With r²SCAN, we obtain for AlMnLu in Imma a calculated band gap of 0.00 eV.
With r²SCAN+U, we obtain for TcWLi₂O₆ in R3 a calculated band gap of 1.40 eV.